Calculated properties

formula & space group & method & result \\
\hline
ordered HfSe₁.₄Te₀.₆ & P3m1, no. 156 & HISS & near-Fermi-level density of states (DOS, window half-width ≈ 0.4 eV) 0.132 states/eV per atom \\
BeZn₂Hg₂Te₅ & P1, no. 1 & DFT (r2SCAN) & volume per atom 29.7 Å^3/atom \\